Computed values

GGA-PBEsol gives Hf$_{0.5}$Zr$_{0.5}$O$_2$ (Pca2₁) doped with Ti at 12.5% of the cation sublattice ((001) film, -2% biaxial strain, one Hf$_{14}$Zr$_{14}$Ti$_4$O$_{64}$ SQS) (remark: not checked against measurements) an a of 5.121 Å, a cell parameter b of 4.892 Å and a lattice constant c of 5.091 Å. LDA gives Sr/Ta co-substituted Pca2₁ HfO$_2$ (Sr on 3.12% of cation sites, Ta on 6.25% of cation sites) (fully relaxed, single Hf$_{29}$Ta$_2$SrO$_{64}$ SQS) (remark: not checked against measurements) an a of 5.190 Å, a cell parameter b of 4.986 Å and a lattice constant c of 5.008 Å. r2SCAN+rVV10 predicts that zinc blende GaN co-doped with 4.17% Zn and 4.17% Sn on the cation sites (fully relaxed, single Ga$_{44}$Zn$_2$Sn$_2$N$_{48}$ SQS) (remark: not checked against measurements) has an a of 4.512 Å. r²SCAN predicts that magnesium-doped BeO, hexagonal BN-like polymorph with planarity enforced, 4.17% cation-site doping (fully relaxed, single Be$_{46}$Mg$_2$O$_{48}$ SQS) (remark: not checked against measurements) has an a of 2.709 Å and a lattice constant c of 5.283 Å. LDA predicts that beryllium-doped ZnO, hexagonal BN-like polymorph with planarity enforced, 8.33% cation-site doping (on a wurtzite-phase (0001) template at +2% epitaxial strain, single quasirandom Zn$_{44}$Be$_4$O$_{48}$ supercell) (remark: not checked against measurements) has an a of 3.204 Å and a lattice constant c of 4.706 Å. LDA predicts that AlN in the flat-layer P6_3/mmc-type hexagonal structure (planarity imposed), with Ga on 8.33% and La on 8.33% of cation sites (fully relaxed, single Al$_{40}$Ga$_4$La$_4$N$_{48}$ SQS) (remark: not checked against measurements) has an a of 3.359 Å and a lattice constant c of 4.301 Å. GGA-PBEsol predicts that a (100) superlattice of rutile TiO2 and ZrO2 (7 and 1 cation planes in turn, stress-free, space group P2, the ideal rutile cell's axes) (remark: not checked against measurements; the rutile cell can't hold a distortion that may lower it) has a lattice constant a of 4.628 Å, a unit-cell edge length b of 4.619 Å, a lattice parameter c of 2.991 Å, a formula-unit volume of 31.96 Å^3 and a maximum deviation of the cell angles from 90° of 0.1 deg. r2SCAN+rVV10 gives rock salt ZnO with Ga on 4.17% of the cation sites and compensating vacancies on 2.08% of the cation sites (stress-free, one quasi-random Zn45Ga2O48 cell) an a of 4.249 Å. r²SCAN gives GaN in the flat-layer P6_3/mmc-type hexagonal structure (planarity imposed), with Ca on 16.7% and Si on 16.7% of cation sites (on a wurtzite-phase (0001) template at 0% epitaxial strain, single quasirandom Ga$_{32}$Ca$_8$Si$_8$N$_{48}$ supercell) (remark: not checked against measurements) an a of 3.241 Å and a lattice constant c of 5.199 Å. GGA-PBEsol predicts that rock salt GaN with Zn on 8.33% of the cation sites and Ge on 8.33% of the cation sites (stress-free, one quasi-random Ga40Zn4Ge4N48 cell) (remark: not checked against measurements) has an a of 4.226 Å. LDA predicts that layered hexagonal (held flat) Zn0.67Mg0.33O with Ti on 4.17% of the cation sites and compensating vacancies on 4.17% of the cation sites (stress-free, one quasi-random Zn28Mg16Ti2O48 cell) (remark: not checked against measurements) has an a of 3.401 Å and a lattice constant c of 4.309 Å. GGA-PBEsol predicts that zinc blende AlN with Sr on 8.33% of the cation sites and Si on 8.33% of the cation sites (stress-free, one quasi-random Al40Sr4Si4N48 cell) (remark: not checked against measurements) has an a of 4.449 Å. r2SCAN+rVV10 predicts that the perovskite compound NaTaO$_3$ (P1 phase, (001) film, biaxial strain of +2%, a ≤ b in pseudocubic notation) (remark: not checked against measurements) has a lattice constant a of 3.945 Å, a unit-cell edge length b of 3.945 Å, a lattice parameter c of 3.843 Å, a formula-unit volume of 59.79 Å^3, a ⟨B–X–B⟩ angle (B = octahedral cation, X = bridging anion) of 158.7 deg and a maximum deviation of the cell angles from 90° of 0.4 deg. r2SCAN+rVV10 predicts that gadolinium-doped GaN, hexagonal BN-like polymorph with planarity enforced, 33.3% cation-site doping (on a wurtzite-phase (0001) template at +2% epitaxial strain, single quasirandom Ga$_{32}$Gd$_{16}$N$_{48}$ supercell) (remark: not checked against measurements) has an a of 3.472 Å and a lattice constant c of 5.091 Å. LDA predicts that As-doped layered hexagonal AlN, held flat, with As on 2.08% of anion sites (unstrained Al$_{48}$N$_{47}$As supercell) (remark: not checked against measurements) has an a of 3.293 Å and a lattice constant c of 4.154 Å. LDA predicts that anatase-structured TiO$_2$–ZrO$_2$ ordered as a (100) superlattice (3/1 period, free-standing, P21/m, a, b, c of the ideal anatase parent cell) (remark: not checked against measurements) has a lattice constant a of 3.785 Å, a unit-cell edge length b of 3.783 Å, a lattice parameter c of 9.837 Å, a formula-unit volume of 35.20 Å^3 and a maximum deviation of the cell angles from 90° of 1.3 deg. GGA-PBEsol predicts that calcium and niobium co-doped GaN, rocksalt phase, at 8.33% and 4.17% of the cation sites, respectively (fully relaxed, single Ga$_{42}$Ca$_4$Nb$_2$N$_{48}$ SQS) (remark: not checked against measurements) has an a of 4.300 Å. GGA-PBEsol predicts that zinc blende GaN co-doped with 12.5% Sr and 12.5% Ge on the cation sites (fully relaxed, single Ga$_{36}$Sr$_6$Ge$_6$N$_{48}$ SQS) (remark: not checked against measurements) has an a of 4.613 Å. r2SCAN+rVV10 gives polar orthorhombic HfO$_2$ (space group 29) with cation-site Lu at 6.25% and compensating O vacancies on 1.56% of the O sublattice ((001) film, +2% biaxial strain, one Hf$_{30}$Lu$_2$O$_{63}$ SQS) (remark: not checked against measurements) an a of 5.343 Å, a cell parameter b of 5.130 Å and a lattice constant c of 5.009 Å. HSE06 predicts that polar orthorhombic (Pca21) Hf0.5Zr0.5O2 with Gd on 6.25% of the cation sites, Ge on 3.12% of the cation sites and compensating vacancies on 1.56% of the O sites (stress-free, one quasi-random Zr15Hf14Gd2GeO63 cell) (remark: not checked against measurements) has an a of 5.269 Å, a cell parameter b of 5.070 Å and a lattice constant c of 5.102 Å. GGA-PBEsol predicts that rock-salt ZnO with 2.08% Si substitution and 2.08% compensating cation vacancies (both per cation site) (fully relaxed, single Zn$_{46}$SiO$_{48}$ SQS) (remark: not checked against measurements) has an a of 4.257 Å. GGA-PBEsol predicts that wurtzite Zn$_{0.67}$Mg$_{0.33}$O doped with Si (2.08% of cation sites), charge-compensated by cation vacancies (2.08% of cation sites) (fully relaxed, single Zn$_{30}$Mg$_{16}$SiO$_{48}$ SQS) (remark: not checked against measurements) has an a of 3.245 Å and a lattice constant c of 5.168 Å. HSE06 predicts that polar orthorhombic (Pca21) Hf0.5Zr0.5O2 with Sr on 6.25% of the cation sites and W on 6.25% of the cation sites (stress-free, one quasi-random Hf14Zr14Sr2W2O64 cell) (remark: not checked against measurements) has an a of 5.282 Å, a cell parameter b of 5.077 Å and a lattice constant c of 5.104 Å. GGA-PBEsol predicts that wurtzite GaN co-doped with Mg (16.7% of cation sites) and Hf (16.7% of cation sites) ((0001) film, 0% biaxial strain, one Ga$_{32}$Mg$_8$Hf$_8$N$_{48}$ SQS) (remark: not checked against measurements) has an a of 3.282 Å and a lattice constant c of 5.218 Å. r²SCAN gives zinc blende BeO with Zn on 41.7% of the cation sites (stress-free, one quasi-random Be28Zn20O48 cell) (remark: not checked against measurements) an a of 4.110 Å. GGA-PBEsol predicts that Ga/P co-substituted rutile TiO$_2$ (1 Ga and 1 P per 16 f.u., each replacing one Ti) (space group P1, lowest-energy configuration sampled, fully relaxed at zero pressure, a ≤ b in the parent rutile frame) (remark: not checked against measurements; the rutile cell can't hold a distortion that may lower it) has a lattice constant a of 4.627 Å, a unit-cell edge length b of 4.638 Å, a lattice parameter c of 2.930 Å, a formula-unit volume of 31.43 Å^3 and a maximum deviation of the cell angles from 90° of 0.8 deg. HSE06 gives Sc/V co-substituted Pca2₁ HfO$_2$ (Sc on 6.25% of cation sites, V on 6.25% of cation sites) (fully relaxed, single Hf$_{28}$Sc$_2$V$_2$O$_{64}$ SQS) (remark: not checked against measurements) an a of 5.295 Å, a cell parameter b of 5.010 Å and a lattice constant c of 5.057 Å. r²SCAN predicts that layered hexagonal (held flat) AlN with Sr on 8.33% of the cation sites and Sn on 8.33% of the cation sites (stress-free, one quasi-random Al40Sr4Sn4N48 cell) (remark: not checked against measurements) has an a of 3.399 Å and a lattice constant c of 4.378 Å. r²SCAN gives polar orthorhombic HfO$_2$ (space group 29) with cation-site Gd at 12.5% and compensating O vacancies on 3.12% of the O sublattice ((111) film, 0% biaxial strain, one Hf$_{28}$Gd$_4$O$_{62}$ SQS) (remark: not checked against measurements) an a of 5.266 Å, a cell parameter b of 5.087 Å and a lattice constant c of 5.138 Å. r2SCAN+rVV10 gives perovskite SrHfO$_3$ with 1 La and 1 K co-substituted on the Sr site in 8 formula units (Pm-symmetry configuration, lowest in energy of those found, stress σ = 0, pseudocubic directions with c ≥ b ≥ a) (remark: not checked against measurements) a lattice constant a of 4.073 Å, a unit-cell edge length b of 4.073 Å, a lattice parameter c of 4.084 Å, a formula-unit volume of 67.75 Å^3, a ⟨B–X–B⟩ angle (B = octahedral cation, X = bridging anion) of 157.9 deg and a maximum deviation of the cell angles from 90° of 0.3 deg. LDA predicts that lithium and yttrium co-doped ZnO, rocksalt phase, at 25% and 25% of the cation sites, respectively (fully relaxed, single Zn$_{24}$Li$_{12}$Y$_{12}$O$_{48}$ SQS) (remark: not checked against measurements) has an a of 4.367 Å. r2SCAN+rVV10 predicts that polar orthorhombic (Pca21) Hf0.5Zr0.5O2 with Sc on 6.25% of the cation sites and H on 3.12% of the anion sites (stress-free, one quasi-random Hf15Zr15Sc2O62H2 cell) (remark: not checked against measurements) has an a of 5.240 Å, a cell parameter b of 5.035 Å and a lattice constant c of 5.066 Å.